First-principles data

compound; symmetry; theory; result
SrMg2As2; C2/m; PBEsol; cell volume per atom 24.6 A^3/atom
Ga5PAs3Sb; Imm2, #44; r2SCAN; hole conductivity effective mass (directional harmonic mean) 0.124 m_e
Ga3AlSbAs3; Pm, #6; r2SCAN; average electron effective mass 0.10 m_e
InAlGa2TeSe3; Cm, #8; r2SCAN+D3(BJ); "D_calc 4.864 g cm⁻³; avg. NN distance rNN 2.517 Å; cell parameter a 16.95 Å; b lattice parameter 3.890 Å; lattice parameter c 6.743 Å; angle between the a and c axes of the conventional cell 97.47 degrees"